Computed values

Within DFT (PBE), W₃MoSe₈ (Imm2) (under biaxial strain of -1.5% in the (010) plane) (remark: doubtful) is found to have an electron effective mass of 0.43 m₀.

Within DFT (r2SCAN), LaTiNO₂ (Pmma) is found to have an electron effective mass of 0.50 m₀.